Calculated properties

Within TASK, N on O's site near the interface of amorphous Al2O3 on β-Ga2O3(-201) (3.3 Å inside β-phase Ga$_{2}$O$_{3}$ from interface #1) (remark: one site in one model; a metastable level in HSE06; an unsure charge correction; the same calculation in HSE06 missed its lab check) is found to have a Fermi-level position of the +4/+3 charge-state crossover above the β-Ga$_{2}$O$_{3}$ VBM of 0.24 eV.